Calculations on ordered ZrNBr0.25Cl0.25I0.5 in Ama2 with HSE06+D3 yield a ΔE relative to the Fmm2 configuration of -2.730 meV/atom.